Formula; Space group; System; Method; Remark; Result
Cs2LiAlCl6; Fm-3m; Cd substituting for Al, 1 in 4; r2SCAN; doubtful: the moment doesn't fit the electron count, so bands are partly filled on this k-mesh; "total magnetic moment per cell 0.561 Bohr magnetons; largest atomic spin magnetic moment 0.039 Bohr magnetons"
Ag2CdSnSSe3; Cm; Cr substituting for Sn, 1 in 4; LDA; -; "total magnetic moment per cell 0.000 Bohr magnetons; largest atomic spin magnetic moment 0.000 Bohr magnetons"
chalcopyrite CuInSe2; I-42d; Co_{In}, substituted fraction x = 1/10; r²SCAN+rVV10; doubtful: the moment doesn't fit the electron count, so bands are partly filled on this k-mesh; "total magnetic moment per cell 2.116 Bohr magnetons; largest atomic spin magnetic moment 2.283 Bohr magnetons"
NaInSe2; R-3m; Pb_{In}, substituted fraction x = 1/7; LAK; -; "total magnetic moment per cell 1 Bohr magnetons; largest atomic spin magnetic moment 0.087 Bohr magnetons"
CaMoO4; C2/m; Bi_{Ca} (site 1 of 2), substituted fraction x = 1/4; OFR2; -; "total magnetic moment per cell 1 Bohr magnetons; largest atomic spin magnetic moment 0.395 Bohr magnetons"
RbNiC2N2Cl; I4/mmm; neutral Cl-on-N antisite, 28-atom cell; PBEsol+SOC; doubtful: the moment doesn't fit the electron count, so bands are partly filled on this k-mesh; "total magnetic moment per cell 3.722 Bohr magnetons; largest atomic spin magnetic moment 1.424 Bohr magnetons; maximum absolute site-resolved orbital moment m_orb 0.100 Bohr magnetons"
CsHS2O7; P-1; N_{O} (site 7 of 7), substituted fraction x = 1/28; r2SCAN; -; "total magnetic moment per cell 1 Bohr magnetons; largest atomic spin magnetic moment 0.536 Bohr magnetons"
Cd2Al7GeAs8S2; Cm; dopants on mutually distant sites; PBEsol; doubtful; total magnetic moment per cell 0.099 Bohr magnetons
antiperovskite Ca3SnO; Pm-3m; As_{Sn}, substituted fraction x = 1/8; HSE06; doubtful; total magnetic moment per cell 1.002 Bohr magnetons
Cs3HSe2O8; C2/m; P_{O} (site 2 of 3), 12.5% P-doped; PBEsol; -; total magnetic moment per cell 1 Bohr magnetons
In3N2P; R3; Pb_{In} (site 3 of 4), substituted fraction x = 1/12; mTASK; -; "total magnetic moment per cell 1 Bohr magnetons; largest atomic spin magnetic moment 0.203 Bohr magnetons"
BaFeO6I; P312; I_{i}^{×}, supercell size: 27 atoms; rMS-RPBEl; not the ground state; "total magnetic moment per cell 14 Bohr magnetons; largest atomic spin magnetic moment 4.012 Bohr magnetons"
Pb3CdSeTe3; Pmmm; neutral Pb-on-Te antisite (site 1 of 2), 32-atom cell; B1WC; doubtful; total magnetic moment per cell 2 Bohr magnetons
SrMn2F6; C2/m; Au substituting for Mn, 1 in 8; r²SCAN+rVV10; not the ground state; "total magnetic moment per cell 34 Bohr magnetons; largest atomic spin magnetic moment 4.337 Bohr magnetons"
NaTlO; Pmmn; Pb substituting for Tl, 1 in 8; r2SCAN; doubtful: the moment doesn't fit the electron count, so bands are partly filled on this k-mesh; "total magnetic moment per cell 0.778 Bohr magnetons; largest atomic spin magnetic moment 0.048 Bohr magnetons"
Cs2MgPb; Cmcm; V_{Cs}^{×}, supercell size: 32 atoms; r2SCAN; -; "total magnetic moment per cell 1 Bohr magnetons; largest atomic spin magnetic moment 0.071 Bohr magnetons"
In4Al2NP5; Pm; Ge_{P} (site 4 of 5), substituted fraction x = 1/10; SCAN+rVV10; doubtful: the moment doesn't fit the electron count, so bands are partly filled on this k-mesh; "total magnetic moment per cell 0.703 Bohr magnetons; largest atomic spin magnetic moment 0.169 Bohr magnetons"
Fe7GaN2; Fm-3m; neutral N vacancy, 40-atom cell; SCAN+rVV10; doubtful; total magnetic moment per cell 71.77 Bohr magnetons
HfZrSn2Se8; P-3m1; As substituting for Se (site 2 of 4), 1 in 24; HSE06+D3(BJ); doubtful: the k-mesh, or the interpolation on it, may be too coarse; "total magnetic moment per cell 0.000 Bohr magnetons; largest atomic spin magnetic moment 0.000 Bohr magnetons"
WMo2Se2Te4; P-6m2; Bi_{Te} (site 2 of 2), substituted fraction x = 1/16; r2SCAN; doubtful: the moment doesn't fit the electron count, so bands are partly filled on this k-mesh; "total magnetic moment per cell 0.750 Bohr magnetons; largest atomic spin magnetic moment 0.128 Bohr magnetons"
CsMnBiCl6; P312; Cl_{i}^{×}, supercell size: 27 atoms; TASK; -; "total magnetic moment per cell 14 Bohr magnetons; largest atomic spin magnetic moment 4.632 Bohr magnetons"
LiYB4H16; P-42m; H_{i}^{×}, supercell size: 44 atoms; r²SCAN+D3(BJ); -; "total magnetic moment per cell 1 Bohr magnetons; largest atomic spin magnetic moment 0.354 Bohr magnetons"
Cu2CdGeTe4; I-42m; Ni substituting for Cu, 1 in 8; TM; doubtful; "total magnetic moment per cell 0.407 Bohr magnetons; largest atomic spin magnetic moment 0.276 Bohr magnetons"
wolframite-type MgWO4; -; Rh_{Mg}, substituted fraction x = 1/4; vdW-DF-cx; doubtful: the moment doesn't fit the electron count, so bands are partly filled on this k-mesh; "total magnetic moment per cell 0.863 Bohr magnetons; largest atomic spin magnetic moment 0.465 Bohr magnetons"